Computed values

the reaction Mo((CH3)3CN)2Cl2* → Mo((CH3)3CN)Cl2* + (CH3)3CN* on Mo(110) precovered with 5.7 CH3 per nm² (1.75 nm² cell) was studied in harmonic transition-state theory on r²SCAN+rVV10//rev-vdW-DF2 (remark: the same calculation in rev-vdW-DF2 missed its lab check on clean surfaces' barriers; a ligand has nearly left the adsorbed molecule; the barrier may be too high, as the path starts above the reactants' lowest state; may be too fast, as any rise to the separated fragments isn't counted), where its log10 of the forward rate constant in s⁻¹ at 200 °C equals 2.2, its log10 of the forward rate constant in s⁻¹ at 300 °C equals 3.8 and its log10 of the forward rate constant in s⁻¹ at 400 °C equals 5.0.
Within harmonic transition-state theory on rev-vdW-DF2, the reaction CH3OH* → CH2OH* + H* on Ir(111) precovered with 1.9 hfac per nm² (1.61 nm² cell, hfac: hexafluoroacetylacetonate) (remark: this method missed its lab check on clean surfaces' barriers) is found to have a log10 of the forward rate constant in s⁻¹ at 200 °C of 3.6, a log10 of the forward rate constant in s⁻¹ at 300 °C of 5.1, a log10 of the forward rate constant in s⁻¹ at 400 °C of 6.2 and a log₁₀(k_−1/s⁻¹), reverse step, per site with θ = 1 for each reacting adsorbate, T = 300 °C of 5.9.
oxygen-assisted abstraction Rh(CH₂CHCH₂)₃* + O* → Rh(CH₂CHCH₂)₂(CH₂CHCH)* + OH* on Rh(211) precovered with 7.9 O per nm² (1.78 nm² cell) was studied in harmonic transition-state theory on RPBE//rev-vdW-DF2 (remark: the layer rearranges into a higher form than its reference, and a lower one may exist; the barrier may be far too high, as the path may not begin at the reactant's lowest pose; may be too fast, as any rise to the separated fragments isn't counted), where its common logarithm of the rate constant of the forward reaction in s⁻¹ per site, at 200 °C and unit coverages equals -3.3, its common logarithm of the rate constant of the forward reaction in s⁻¹ per site, at 300 °C and unit coverages equals -0.5 and its common logarithm of the rate constant of the forward reaction in s⁻¹ per site, at 400 °C and unit coverages equals 1.5.
the elementary step CH₃CH₂CH₂N(CH₃)CH₃* → CH₃CHCH₂N(CH₃)CH₃* + H* on the Al/Cu-terminated θ-CuAl₂(101) surface was studied in harmonic transition-state theory on rev-vdW-DF2 (remark: this method missed its lab check on barriers), where its log10 of the forward rate constant in s⁻¹ at 200 °C equals -3.1, its log10 of the forward rate constant in s⁻¹ at 300 °C equals -0.4, its log10 of the forward rate constant in s⁻¹ at 400 °C equals 1.5, its log₁₀(k_−1/s⁻¹), reverse step, per site with θ = 1 for each reacting adsorbate, T = 300 °C equals 3.3 and its log10 of the probability of reaction per surface impingement from the gas at 300 °C equals -8.4.
Within harmonic transition-state theory on r²SCAN+rVV10//rev-vdW-DF2, the bond scission of adsorbed AlH(CH₂CHCH₂) that gives AlH* and CH₂CHCH₂* on the Al-terminated (101̄1) surface of Ni₂Al₃ (remark: the same calculation in rev-vdW-DF2 missed its lab check on barriers; the saddle has no imaginary mode on a rigid slab; the barrier may be too low, as DFT didn't follow the whole path; the barrier may be far too high, as the path may not begin at the reactant's lowest pose) is found to have a log10 of the forward rate constant in s⁻¹ at 200 °C of 4.5, a log10 of the forward rate constant in s⁻¹ at 300 °C of 6.2, a log10 of the forward rate constant in s⁻¹ at 400 °C of 7.3 and a log₁₀(k_−1/s⁻¹), reverse step, per site with θ = 1 for each reacting adsorbate, T = 300 °C of 3.6.
Within harmonic transition-state theory on r²SCAN+rVV10//rev-vdW-DF2, conversion of adsorbed Ru(CH₃CH(CH₂)CH₃)Cl(CO)₃ to adsorbed Ru(CH₃C(CH₂)CH₃)Cl(CO)₃ and an adsorbed H atom on Al/Ru-terminated RuAl(110) (remark: the same calculation in rev-vdW-DF2 missed its lab check on barriers; a ligand is bound by another atom than usual; the slab's lower magnetic state isn't used) is found to have a log10 of the forward rate constant in s⁻¹ at 200 °C of 1.3, a log10 of the forward rate constant in s⁻¹ at 300 °C of 3.3, a log10 of the forward rate constant in s⁻¹ at 400 °C of 4.7 and a log₁₀(k_−1/s⁻¹), reverse step, per site with θ = 1 for each reacting adsorbate, T = 300 °C of -3.6.
Within harmonic transition-state theory on rev-vdW-DF2, *N₂O → *NO + *N on CO*-precovered Ru(0001), 9.8 CO* nm⁻² (1.02 nm² cell) (remark: this method missed its lab check on clean surfaces' barriers; the barrier may be too high, as the path starts above the reactants' lowest state) is found to have a log10 of the forward rate constant in s⁻¹ at 200 °C of 10.1, a log10 of the forward rate constant in s⁻¹ at 300 °C of 10.4, a log10 of the forward rate constant in s⁻¹ at 400 °C of 10.6, a log₁₀(k_−1/s⁻¹), reverse step, per site with θ = 1 for each reacting adsorbate, T = 300 °C of -3.5 and a log10(sr) at 300 °C, with sr the reactive sticking coefficient without blocking by the layer of 0.0.
the surface reaction Al(CH₃CH(CH₂)CH₃)(C5H5)(ad) → Al(CH₃CH(CH₂)CH₃)(ad) + C5H5(ad) on Al-terminated NiAl (100) was studied in harmonic transition-state theory on rev-vdW-DF2 (remark: this method missed its lab check on barriers; an adsorbate's ring lies on the surface, and has nearly left its metal; no saddle, as the path falls straight to the products), where its log10 of the forward rate constant in s⁻¹ at 200 °C equals 10.4, its log10 of the forward rate constant in s⁻¹ at 300 °C equals 10.9 and its log10 of the forward rate constant in s⁻¹ at 400 °C equals 11.4.
the Si₂H₆* → 2 SiH₃* reaction on the mixed nickel/silicon-terminated NiSi(111) carrying 1.7 CH₂CHCH₂ nm⁻² (1.16 nm² cell) was studied in harmonic transition-state theory on rev-vdW-DF2 (remark: this method missed its lab check on clean surfaces' barriers; an adsorbed state may be short-lived; it may split as it lands; the saddle has no imaginary mode on a rigid slab; the surface itself rearranges; an earlier saddle may be higher), where its log10 of the forward rate constant in s⁻¹ at 200 °C equals 9.5, its log10 of the forward rate constant in s⁻¹ at 300 °C equals 9.7 and its log10 of the forward rate constant in s⁻¹ at 400 °C equals 9.8.
the reaction (Cp)* → CHCHCHCHCH* on Co/Si-terminated CoSi2(110) was studied in harmonic transition-state theory on optB88-vdW//rev-vdW-DF2 (remark: the same calculation in rev-vdW-DF2 missed its lab check on barriers), where its log10 of the forward rate constant in s⁻¹ at 200 °C equals 4.3, its log10 of the forward rate constant in s⁻¹ at 300 °C equals 5.9, its log10 of the forward rate constant in s⁻¹ at 400 °C equals 7.1 and its log10 of the reverse rate constant in s⁻¹ at 300 °C equals 4.7.
Within harmonic transition-state theory on optB88-vdW//rev-vdW-DF2, the reaction Ti(CH3CH(CH3)O)2* → Ti(CH3CH(CH3)O)* + CH3CH(CH3)O* on Si/Ti-terminated Ti5Si3(0001) (remark: the same calculation in rev-vdW-DF2 missed its lab check on barriers; the program warned about an electronic state; the saddle has no imaginary mode on a rigid slab) is found to have a log10 of the forward rate constant in s⁻¹ at 200 °C of 5.3, a log10 of the forward rate constant in s⁻¹ at 300 °C of 6.5, a log10 of the forward rate constant in s⁻¹ at 400 °C of 7.4 and a log₁₀(k_−1/s⁻¹), reverse step, per site with θ = 1 for each reacting adsorbate, T = 300 °C of 2.7.
Within harmonic transition-state theory on rev-vdW-DF2, the reaction AlI3* → AlI2* + I* on Al-terminated Al3Ta(110) precovered with 17.9 Ta per nm² (1.4 nm² cell) (remark: this method missed its lab check on clean surfaces' barriers; an adsorbed state may be short-lived; it may split as it lands; may be too fast, as any rise to the separated fragments isn't counted; further bonds break past the saddle) is found to have a log10 of the forward rate constant in s⁻¹ at 200 °C of 12.0, a log10 of the forward rate constant in s⁻¹ at 300 °C of 12.1 and a log10 of the forward rate constant in s⁻¹ at 400 °C of 12.1.
Within harmonic transition-state theory on rev-vdW-DF2, the reaction NbCp2* + H* → Nb(Cp)* + CpH* on Si-terminated NbSi2(10-12) (remark: this method missed its lab check on barriers; an adsorbate's ring lies on the surface, and has nearly left its metal; a lower path, on which other bonds change too, may exist; the barrier may be far too high, as the path may not begin at the reactant's lowest pose; the path's real top is probably higher; only an estimate, as no saddle converged) is found to have a common logarithm of the rate constant of the forward reaction in s⁻¹ per site, at 200 °C and unit coverages of -2.8, a common logarithm of the rate constant of the forward reaction in s⁻¹ per site, at 300 °C and unit coverages of 0.0 and a common logarithm of the rate constant of the forward reaction in s⁻¹ per site, at 400 °C and unit coverages of 2.0.
the reaction Ti(N(CH3)2)2Cl2* → Ti(N(CH3)2)2Cl* + Cl* on Si/Ti-terminated C54-TiSi2(131) (axes a < b < c) was studied in harmonic transition-state theory on RPBE//rev-vdW-DF2 (remark: the saddle has no imaginary mode on a rigid slab; it probably has a faster way to split), where its log10 of the forward rate constant in s⁻¹ at 200 °C equals 10.0, its log10 of the forward rate constant in s⁻¹ at 300 °C equals 10.6, its log10 of the forward rate constant in s⁻¹ at 400 °C equals 11.0, its log₁₀(k_−1/s⁻¹), reverse step, per site with θ = 1 for each reacting adsorbate, T = 300 °C equals -2.4 and its log10 of the probability of reaction per surface impingement from the gas at 300 °C equals -3.5.